Calculated properties

compound, symmetry, case, method, electronic DOS in a window of about ±0.2 eV centered on the Fermi energy [states/eV per atom]
Al2CSc4SiZr2, I4/mmm, "-3.6% strain along [100], no Poisson relaxation", LDA, 0.473